First-principles data

Calculations on the reaction O-Mn(iPr-amd)* + HCOOH → O-Mn(O2CH)* + HiPr-amd (co-reactant's ligand exchange; following O-H* + Mn(iPr-amd)2 → O-Mn(iPr-amd)* + HiPr-amd; the grafted Mn is bonded to one O and one OH of the surface; iPr-amd = N,N'-diisopropylacetamidinato) on OH-terminated α-cristobalite SiO2(101), 4.9 single SiOH/nm² (surface supercell of 1.63 nm²) with RPBE//r2SCAN+rVV10 (remark: not checked against measurements) yield an adsorption energy before reaction, E(adsorbed) − E(separated) of -0.12 eV, a reaction energy ΔE, separated reactants → separated products of -0.75 eV, an overall reaction energy at the best site found, separated reactants to separated products of -0.65 eV, a reaction energy ΔE, separated reactants → adsorbed products (before desorption) of -1.05 eV and a ΔE_des of the gaseous product of 0.31 eV.